First-principles data

GaAs, Br diffusing interstitially, q=+1 | HSE | E<sub>mig</sub> for 3D diffusion 1.16 eV
Ga<sub>2</sub>O<sub>3</sub>, P diffusing interstitially, β-phase, q=+5 | RPA+ on HSE06's orbitals (remark: In r2SCAN a form with the displaced host atom further from the guest, or the host further rearranged, lies up to 0.2 eV below the lowest compact form; this method missed its lab check) | migration energy barrier in the [0 1 0] direction 2.39 eV
ZnTe, Hf diffusing interstitially, q=+1, unpaired electrons: 3 | HSE (remark: The search reached its limit of time before it had tried every likely hop, so a lower path is likelier than usual; If the spin changes on the way, to 1 unpaired electrons, the barrier in r2SCAN could be as low as 0.99 eV) | E<sub>mig</sub> for 3D diffusion 1.76 eV
ZrSiO<sub>4</sub>, C diffusing interstitially, zircon-type, q=-2 | HSE (remark: this method missed its lab check) | migration energy barrier in the [1 0 0] direction 1.77 eV
ordered In<sub>0.5</sub>Ga<sub>0.5</sub>As (P-4m2), S diffusing interstitially, ordered zinc-blende, q=0 | HSE | migration barrier within the (0 0 1) plane 0.90 eV
corundum-type Mg<sub>4</sub>Ta<sub>2</sub>O<sub>9</sub>, Mg diffusing interstitially, ion charge: 2, path: the easiest | HSE06 on a learned potential's paths | diffusion energy barrier 2.11 eV
orthorhombic BaSi<sub>2</sub> (Pnma), Ba diffusion via vacancies, path: the easiest | HSE06 on a learned potential's paths | diffusion energy barrier 1.11 eV
Cu<sub>2</sub>CdSiSe<sub>2</sub>S<sub>2</sub> (C2), Cu diffusion via vacancies, ion charge: 1, path: the easiest | r2SCAN on a learned potential's paths | diffusion energy barrier 0.86 eV
GaSb, S diffusing interstitially, q=0 | r²SCAN (remark: The final single points moved r2SCAN's barrier by -0.23 eV, so it depends on the k-points, or on which electronic state a run finds) | E<sub>mig</sub> for 3D diffusion 0.81 eV
HfZrO4 (Pc), Ag migration by the interstitial mechanism, ordered ferroelectric, charge +1 | r²SCAN | energy barrier for migration along [1 0 0] 1.24 eV | diffusion barrier in the (0 1 0) plane (upper limit) 1.30 eV | upper bound to the energy barrier for migration in three dimensions 2.34 eV
HfO<sub>2</sub>, Br diffusing interstitially, polar orthorhombic, q=-1 | RPA+ on HSE06's orbitals (remark: In r2SCAN a form with the displaced host atom further from the guest, or the host further rearranged, lies up to 0.3 eV below the lowest compact form; this method missed its lab check) | migration energy barrier in the [0 0 1] direction 1.14 eV
SnO<sub>2</sub>, S diffusing interstitially, rutile, q=+2 | RPA+ on r2SCAN's orbitals (remark: this method missed its lab check) | migration energy barrier in the [0 0 1] direction 1.25 eV
GaN, P diffusing interstitially, q=-1 | HSE (remark: In r2SCAN a form with the displaced host atom further from the guest, or the host further rearranged, lies up to 0.5 eV below the lowest compact form) | migration barrier within the (0 0 1) plane 1.66 eV
LaAlO<sub>3</sub>, Li diffusing interstitially, rhombohedral, q=+1 | RPA+ on r2SCAN's orbitals (remark: this method missed its lab check) | barrier to long-range migration in 3D 0.62 eV
SiO2 (P3221), Ge migration by the interstitial mechanism, α-quartz, charge +2 | HSE | energy barrier for migration along [0 0 1] 0.20 eV
MgO, H migration by the interstitial mechanism, rock-salt, charge -1 | RPA+ on r2SCAN's orbitals (remark: this method missed its lab check) | barrier to long-range migration in 3D 0.89 eV
BeO (P6<sub>3</sub>mc), vacancy-mediated Zn diffusion on the Be sublattice, wurtzite, q=-2 | HSE | migration barrier within the (0 0 1) plane 1.71 eV | maximum E<sub>saddle</sub> among steps that move the dopant 0.75 eV
AlAs, Si diffusing interstitially, q=0 | RPA+ on r2SCAN's orbitals (remark: At the highest saddle the closed shell isn't the lowest electronic state; If the spin changes on the way, to 2 unpaired electrons, the barrier in r2SCAN could be as low as 0.52 eV; r2SCAN's gap at that k-point is only 0.19 eV in one structure, and the RPA is unsure at small gaps) | barrier to long-range migration in 3D 0.57 eV
ordered Si<sub>0.5</sub>Ge<sub>0.5</sub>, Ta diffusing interstitially, ordered zinc-blende, q=0, unpaired electrons: 1 | RPA+ on HSE06's orbitals (remark: If the spin changes on the way, to 3 unpaired electrons, the barrier in r2SCAN could be as low as 2.05 eV; If the spin changes on the way, to 3 unpaired electrons, the barrier in HSE06 could be as low as 2.01 eV) | barrier to long-range migration in 3D 2.29 eV
Ge, Pd diffusing interstitially, q=0 | r²SCAN | barrier to long-range migration in 3D 0.07 eV
ZnO, S diffusing interstitially, q=+2 | r²SCAN (remark: this method missed its lab check) | migration energy within the (0 0 1) plane 0.88 eV
ZrO<sub>2</sub>, vacancy-mediated F diffusion on the O sublattice, tetragonal, q=+1 | r²SCAN (remark: At the highest saddle the closed shell isn't the lowest electronic state; this method missed its lab check) | migration energy within the (0 0 1) plane 1.78 eV
SrLu<sub>2</sub>O<sub>4</sub> (Cmcm), O diffusion via vacancies, ion charge: -2, path: the easiest | r2SCAN on a learned potential's paths | diffusion energy barrier 1.34 eV
BN (P6<sub>3</sub>/mmc), Fe diffusing interstitially, hexagonal, q=+1, unpaired electrons: 3 | HSE | migration barrier within the (0 0 1) plane 0.46 eV
La2O3, Al migration by the vacancy mechanism, hexagonal, on La's site, paired with a vacancy of La, charge -3 | HSE (remark: The lowest form's or the saddle's largest moves, in the smaller cell and then in HSE06, add up to over 0.8 Å, so HSE06's value is less sure; In earlier runs, with structures that HSE06 relaxed itself, its barrier was 1.51 eV, so r2SCAN's may not suit this or the later methods; this method missed its lab check) | migration energy within the (0 0 1) plane 1.30 eV
TiO2, C migration by the interstitial mechanism, rutile, charge +4 | RPA+ on r2SCAN's orbitals (remark: this method missed its lab check) | migration energy barrier in the [0 0 1] direction 0.88 eV
BiTi<sub>8</sub>O<sub>7</sub> (Cmmm), O diffusing interstitially, path: the easiest | r2SCAN on a learned potential's paths | diffusion energy barrier 1.23 eV
BAs, W migration by the interstitial mechanism, zinc-blende, charge 0 | r²SCAN (remark: In r2SCAN the search met a form with two or more host atoms on other elements' sites, 2.8 eV under the path's top; this method missed its lab check) | barrier to long-range migration in 3D 3.42 eV
MgFe<sub>2</sub>PdO<sub>6</sub> (R3), Mg diffusing interstitially, ion charge: 2, path: the easiest | HSE06 on a learned potential's paths | diffusion energy barrier 2.23 eV
GeO<sub>2</sub>, Zn diffusing interstitially, α-quartz, q=+2 | RPA+ on r2SCAN's orbitals (remark: this method missed its lab check) | migration energy barrier in the [0 0 1] direction 0.21 eV
Si, Ge migration by the vacancy mechanism, diamond-cubic, on Si's site, paired with a vacancy of Si, charge 0 | CCSD(T) embedded in RPA+ (remark: HSE06's own value at that k-point differs by 0.33 eV from that with the cell's usual sampling, so the defect's levels disperse or its state differs; The program warned of gap_may_close; The program warned of embedding_orbital_count_uncertain and gap_may_close; this method missed its lab check) | barrier to long-range migration in 3D 0.50 eV
ZnSe, vacancy-mediated Al diffusion on the Zn sublattice, q=-1 | RPA+ on r2SCAN's orbitals (remark: this method missed its lab check) | barrier to long-range migration in 3D 1.52 eV